Simulation summary

formula; symmetry; case; method; remark; result
tetragonal hafnium titanium vanadium nitride (Hf2TiVN); P4/mmm; -; SevenNet-0 (machine-learned potential); -; "C44 42.32 GPa; Poisson's ratio (Hill) 0.347; polycrystalline P-wave velocity 4.841 km/s; polycrystalline shear wave velocity 2.345 km/s; elastic Debye temperature θD 306.3 K"
tetragonal strontium gallium sulfide (SrGa2S4); I422; -; DFT (PBEsol); -; "hole effective mass mh* harmonically averaged over directions 0.828 mₑ; isotropic shear modulus μ (Hill approximation) 24.04 GPa; aggregate Young's modulus Y (VRH) 59.74 GPa; C11 60.70 GPa; C12 22.76 GPa"
tetragonal lead tin sulfide (Pb7SnS8); P4/mmm; -; PET-OMat-S (machine-learned potential); -; "C44 15.43 GPa; Poisson's ratio (Hill) 0.279; polycrystalline P-wave velocity 3.483 km/s; polycrystalline shear wave velocity 1.928 km/s; elastic Debye temperature θD 213.7 K"
tetragonal ordered Mo0.125W0.875; P4/mmm; -; DFT (PBEsol); doubtful; near-Fermi-level density of states (DOS, window half-width ≈ 0.2 eV) 0.517 states/eV per atom
tetragonal CuPt4 intermetallic; I4/m; +1.6% isotropic strain within the (001) plane; PET-MAD-S 1.6 (machine-learned potential); -; V/N 15 Å3/atom
Rb2Ag2ThO4; C2/m; -; r2SCAN+D4; -; electron band mass 0.61 mₑ
tetragonal NbSi4C5; I-4; -; DFT (PBEsol); -; lowest Γ-point phonon frequency excluding acoustic modes (imaginary reported as negative) 153.9 cm⁻¹
orthorhombic Ta2CSi; Pmn21; -; MACE-MPA-0 (machine-learned potential); -; heat of formation -0.3 eV/atom
triclinic ordered RbIBr0.5Cl0.5; P-1; superlattice period 2 + 2; N12; -; "mean high-frequency relative permittivity 3.205; n_avg (long-wavelength limit, mean over directions) 1.790"
O1-NiO2; -; -; HSE06+D3; -; "lattice constant a 2.761 Å; theoretical density 4.978 g cm⁻³; avg. NN distance rNN 1.846 Å; min. O–1NN distance 1.846 Å; distance from O to its farthest first-shell neighbor 1.846 Å"
hexagonal CaAlPO; P63mc; -; hybrid DFT (HSE06); -; theoretical lowest direct bandgap 3.936 eV
KYSe2; R3m; -; SCAN0; -; theoretical bandgap 3.9 eV
Pt2Mo-type VNi2; Immm; -2.4% equibiaxial strain in (001), other strain components zero; MEAM (force field); doubtful: it relaxed to a cell whose proportions differ from the given one's by over 8%; lowest Γ-point phonon frequency excluding acoustic modes (imaginary reported as negative) 229.6 cm⁻¹
tetragonal strontium ruthenium iridium silicide (SrRuIrSi2); I-4m2; -; DFT (PBEsol); -; "in-plane ρλ product 19.85 10⁻¹⁶ Ω m²; ρλ along the c-axis 11.45 10⁻¹⁶ Ω m²; Poisson's ratio (Hill) 0.207; polycrystalline P-wave velocity 5.150 km/s; polycrystalline shear wave velocity 3.130 km/s; elastic Debye temperature θD 396.0 K"
orthorhombic potassium sodium titanium telluride (K2Na2TiTe4); C222; +2% isotropic strain within the (100) plane; HISS; -; theoretical bandgap 2.5 eV
hexagonal Ge3C; P-6m2; -; PET-MAD-S 1.6 (machine-learned potential); -; "C44 40.69 GPa; Poisson's ratio (Hill) 0.247; polycrystalline P-wave velocity 5.309 km/s; polycrystalline shear wave velocity 3.075 km/s; elastic Debye temperature θD 391.2 K"
Ti2S4Br3Cl; P1; -; HSE06+D3(BJ); -; maximum phonon frequency at Γ (simulation cell) 616.4 cm⁻¹
rhombohedral ordered GeS0.5Te0.5; R3m; -; rVV10; -; theoretical lowest direct bandgap 0.804 eV
tetragonal calcium palladium arsenide (CaPd2As4); I4/mmm; -; revTPSS; -; theoretical bandgap 0.0 eV
anti-NiAs-type NbN; -; -; DFT (LDA); -; near-Fermi-level density of states (DOS, window half-width ≈ 0.4 eV) 0.224 states/eV per atom
orthorhombic beryllium zinc telluride (BeZnTe2); Pmn21; -; PET-MAD-S 1.6+D3(BJ) (machine-learned potential); -; bulk modulus 52 GPa
monoclinic copper aluminum gallium oxide (Cu3AlGa2O6); C2/m; -; DFT (r2SCAN); -; heat of formation -1.8 eV/atom
SrInP; P3m1; -; BLYP+D3; -; electron band mass 0.25 mₑ
Pb2GeSiSe8; C2/m; -; hybrid DFT (HSE06); -; theoretical bandgap 0.0 eV